Simulation summary

wurtzite ZnO [P63mc], N on O's site, net spin 2 μB at charge +1 and 1 μB at charge 0 by HISS (remark: one charge is never the lowest (negative U); such barriers missed their lab check, and real ones can be far lower) → electron capture barrier from Marcus theory (initial charge state +1) 0.57 eV, classical hole trapping barrier from configuration-coordinate potential energy curves, defect charge 0 before capture 0.00 eV, Marcus barrier height for hole trapping at the defect with charge 0 0.01 eV
elemental silicon (Si), substitutional scandium, overall spin moment 1 μB when the defect charge is 0, 0 μB when it is -1 by DD-r2SCAN (remark: other motions may carry the capture; from an extrapolated curve; such barriers missed their lab check, and real ones can be far lower) → electron capture barrier from Marcus theory (initial charge state 0) 0.37 eV